DFT results

Calculations on Co at an interstitial site in cubic CaF₂ with DFT-HSE06 yield a closest cobalt–fluorine distance, charge state +3 of 1.92 angstrom, a closest cobalt–fluorine distance, charge state +2 of 2.16 angstrom, a closest cobalt–fluorine distance, charge state +1 of 2.23 angstrom, a closest cobalt–fluorine distance, charge state 0 of 2.43 angstrom, a closest cobalt–fluorine distance, charge state -1 of 2.02 angstrom and a closest cobalt–calcium distance, charge state -3 of 2.58 angstrom.